Simulation summary

Compound, Symmetry, Functional, Remark, Formation energy [eV/atom]
monoclinic SnNa2SeTe, P21/m, BLYP, doubtful: it includes the strain energy of another functional's geometry, -0.8